Simulation summary

Task: estimate the rVV10 result for C2ZnN2Te2 (C2/m) (at 0.5 GPa).
Answer: calculated band-gap energy 0.48 eV